Computed values

1. HfVSi4 in Amm2, external pressure of 10 GPa: PBE longest distance from V to its first shell of neighbours 2.655 Å, change in volume -6.361 %
2. TiNb4VN6 in Pmm2, external pressure of 12 GPa: r²SCAN longest distance from V to its first shell of neighbours 2.155 Å, change in volume -3.477 %
3. CrVS4 in P2/m, -1% (001) biaxial strain: PBE+D3(BJ) longest distance from V to its first shell of neighbours 2.334 Å, strain normal to the (001) plane 0.930 %
4. Pt2Mo-type VNi2: r²SCAN longest distance from V to its first shell of neighbours 2.510 Å
5. ScVSi2 in Pmma, external pressure of 2.5 GPa: PBE longest distance from V to its first shell of neighbours 2.603 Å, change in volume -2.057 %
6. V2W3 in C2/m, +2.4% strain applied along the [001] axis: PBEsol longest distance from V to its first shell of neighbours 3.098 Å, mean transverse strain -0.824 %
7. MoVSn2Se8 in P2/m, at 6 GPa: rev-vdW-DF2 longest distance from V to its first shell of neighbours 2.485 Å, change in volume -9.975 %
8. VSnS4 in Cmmm: PBEsol longest distance from V to its first shell of neighbours 2.355 Å
9. Nb4VC2N3 in Cm, -3% biaxial strain in the (001) plane: PBEsol longest distance from V to its first shell of neighbours 2.292 Å, strain normal to the (001) plane 2.214 %
10. α-V2O5 in Pmmn, -2.4% biaxial strain in the (001) plane: r²SCAN longest distance from V to its first shell of neighbours 2.014 Å, strain normal to the (001) plane 5.537 %
11. TaNbV2N4 in Pm, -1.5% strain applied along the [100] axis: PBE longest distance from V to its first shell of neighbours 2.246 Å, mean transverse strain 0.349 %
12. Ta3VO10 in Pm, at 2.5 GPa: PBEsol longest distance from V to its first shell of neighbours 2.031 Å, change in volume -1.234 %
13. HfTi2VO8 in P2, +2% strain applied along the [010] axis: LDA longest distance from V to its first shell of neighbours 1.940 Å, mean transverse strain -0.849 %
14. NbVO5 in Pnma, +3.6% (001) biaxial strain: PBEsol longest distance from V to its first shell of neighbours 1.776 Å, strain normal to the (001) plane -4.354 %
15. ZrVW in Imma, -0.5% biaxial strain in the (001) plane: PBE longest distance from V to its first shell of neighbours 2.653 Å, strain normal to the (001) plane 0.638 %
16. W3VS8 in Pmm2, -0.8% strain applied along the [100] axis: PBE+D3(BJ) longest distance from V to its first shell of neighbours 2.364 Å, mean transverse strain 0.132 %